- W2PtNi in Pmmm: PBE D(E) averaged from about 0.2 eV below to about 0.2 eV above EF 0.745 states/eV per atom, mean carrier speed at the Fermi energy 3.642 10⁵ m/s, GH 97.11 GPa, VRH-averaged elastic modulus E 260.7 GPa, free-carrier plasma energy averaged over all directions 5.052 eV, product of resistivity and electron mean free path, averaged over directions 9.569 10⁻¹⁶ Ω m²
- SiPb in P6₃mc: LDA (VWN) (remark: doubtful) D(E) averaged from about 0.2 eV below to about 0.2 eV above EF 0.096 states/eV per atom
- Cu₂SnGeO₄ in P3̄m1: r2SCAN D(E) averaged from about 0.2 eV below to about 0.2 eV above EF 0.329 states/eV per atom
- AlSb in Cmcm, ε_[010] = +3%, uniaxial: revPBE D(E) averaged from about 0.2 eV below to about 0.2 eV above EF 0.429 states/eV per atom, uniaxial tensile stress (negative in compression) 0.310 GPa
- Zr2Co2In in P4/mbm, -3% uniaxial strain along [100]: PBEsol (remark: doubtful: the k-mesh, or the interpolation on it, may be too coarse) D(E) averaged from about 0.2 eV below to about 0.2 eV above EF 0.916 states/eV per atom
- hcp Cu: revPBE D(E) averaged from about 0.2 eV below to about 0.2 eV above EF 0.328 states/eV per atom, mean carrier speed at the Fermi energy 9.741 10⁵ m/s
- InBSb₂ in R3m: LDA (VWN) D(E) averaged from about 0.2 eV below to about 0.2 eV above EF 0.211 states/eV per atom, mean carrier speed at the Fermi energy 4.624 10⁵ m/s
- Ag₂In in P6₃/mmc: LDA D(E) averaged from about 0.2 eV below to about 0.2 eV above EF 0.266 states/eV per atom
- WTiS3Se in P3m1, at 1.5 GPa: r2SCAN+rVV10 D(E) averaged from about 0.2 eV below to about 0.2 eV above EF 0.260 states/eV per atom
- TaVSe5 in I4mm: LDA D(E) averaged from about 0.2 eV below to about 0.2 eV above EF 0.645 states/eV per atom, largest local magnetic moment (spin contribution) 0.000 Bohr magnetons
- PbSi₃C₂Ge₂ in P3m1, pressurized to 2 GPa: r2SCAN (remark: doubtful: the k-mesh, or the interpolation on it, may be too coarse) D(E) averaged from about 0.2 eV below to about 0.2 eV above EF 0.155 states/eV per atom
- Ga₂Ir in P4/mmm: rSCAN D(E) averaged from about 0.2 eV below to about 0.2 eV above EF 0.386 states/eV per atom
- In₂GaSeS₃ in P3m1, pressurized to 6 GPa: LDA D(E) averaged from about 0.2 eV below to about 0.2 eV above EF 0.450 states/eV per atom
- CdSnSb₂ in R3m, ε_[11̄00] = -0.75%, uniaxial: PBEsol D(E) averaged from about 0.2 eV below to about 0.2 eV above EF 0.216 states/eV per atom, mean carrier speed at the Fermi energy 4.682 10⁵ m/s, strain-induced change in total energy 0.204 meV per atom, uniaxial tensile stress (negative in compression) -0.259 GPa
- FeNiS₄ in P2/m, ε_[100] = -1%, uniaxial: LDA D(E) averaged from about 0.2 eV below to about 0.2 eV above EF 0.568 states/eV per atom, strain-induced change in total energy 0.972 meV per atom, uniaxial tensile stress (negative in compression) -2.156 GPa
- BAlSb₂ in R3m, -0.5% (0001) biaxial strain: vdW-DF-C09 D(E) averaged from about 0.2 eV below to about 0.2 eV above EF 0.046 states/eV per atom, strain-induced change in total energy 0.544 meV per atom, average in-plane stress (tensile positive) -0.710 GPa